First-principles data

1. clean 2×1-reconstructed Si(001) surface, band of the Si-H stretch of SiH3 bonded to Si (mixed with the symmetric Si-H stretch of SiH2 bonded to Ge and Si; 3 modes per cell) at the reacting site after the step Si2H6(g) → Si2H5* + H* (at neighbouring atoms of two dimers in one row (bare Si and bare Ge)), cell area 2.4 nm²: rev-vdW-DF2 (remark: not checked against measurements; the product may have lower forms) I<sub>IR</sub> per cell (E ⊥ surface) 66 km/mol
2. NH<sub>2</sub>/NH-terminated β-Si<sub>3</sub>N<sub>4</sub>(0001) (6.0 NH<sub>2</sub> nm⁻², 6.0 NH nm⁻²), band of the antisymmetric C-H stretch of CH3 bonded to O (mixed with the symmetric C-H stretch of CH3 bonded to C; 2 modes per cell) at the reacting site after the step N-H* + Hf(MeCp)2Me(OMe) → N-Hf(MeCp)2(OMe)* + CH4, cell area 1.5 nm²: r2SCAN+rVV10 (remark: not checked against measurements; the product may have lower forms) I<sub>IR</sub> per cell (E ⊥ surface) 35 km/mol